Computed values

- single Nb atom on free-standing ML 1T-HfSe2 with a top-bottom Se vacancy pair at the shortest possible separation, at the highest point of the minimum-energy path through the sheet: r2SCAN+rVV10 (remark: the spin state depends on the k-mesh) m_Hirshfeld(Nb) 0.72 Bohr magnetons, total magnetisation 1 Bohr magnetons